Computed values

Co3GaAl2 (space group P4/mmm) was studied in MACE-MPA-0 (machine-learned potential), where its volume equals 11.7 Å³/atom.

P_Se (site 3 of 3) in Pb4SnS2Se3 (space group No. 160) (1 in 12) was studied in DFT-HSE06 (remark: doubtful: it includes the strain energy of another functional's geometry), where its substitution energy equals 1.74 eV.

Within DFT-r2SCAN, the (001) Mg5In2Sn2 surface (space group No. 12) (18.5 Å film) is found to have a mean distance to the nearest neighbour of 3.043 Å, a distance between the film's outermost nuclei of 16.91 Å and a shortest distance between two atoms of 3.005 Å.

A 2D sheet of HfZrSe3Te (space group No. 12) (1 layer) was studied in HISS, where its ionization energy equals 5.93 eV.

A neutral S vacancy in MgZnS2 (space group I-42d) (32-atom cell, from the pure elements) was studied in PET-OMat-S (machine-learned potential), where its formation energy equals 3.85 eV.

the (100) silver monochloride surface (space group No. 136) (10.6 Å film) was studied in PBEsol+D3(BJ), where its electron affinity equals 4.84 eV. In the lab, AgCl (Fm-3m) shows an electron affinity of 3 eV.

SbAsTe3 (space group No. 12) was studied in rVV10, where its formation energy equals -0.04 eV/atom.

Ag2In2GaSn3 (space group No. 21) was studied in DFT-r2SCAN (remark: doubtful: the cell and its end members may not have kept one structure), where its energy of mixing from Ag2In3Sn3 and Ag2Ga3Sn3 in the C222 structure equals 4.037 meV/atom.

V_Ga^{0} (next to 2 N) in Ga4NPAs2 (space group No. 38) (32-atom cell) was studied in DFT-r2SCAN, where its largest shift of a host atom equals 0.576 Å.

Within DFT (LDA), V_Te^{0} (site 1 of 2) in Sc6GeAs2Te3 (space group No. 2) (36-atom cell, from the pure elements) (remark: doubtful: it includes the strain energy of another functional's geometry) is found to have a formation energy of 3.98 eV.

A sheet of SbGaTe3 (space group P21/m) (2 layers) was studied in HSE06+D3, where its ionization energy equals 5.00 eV.

V_Se^{0} in Cr5Te6Se2 (space group No. 12) (26-atom cell) was studied in DFT-PBEsol, where its density of states within about 0.4 eV of the Fermi level equals 0.434 states/eV per atom, its spin polarisation near the Fermi level equals 68.87 %, its net spin moment of the cell equals 30.04 μB and its largest spin moment on one atom equals 3.179 μB.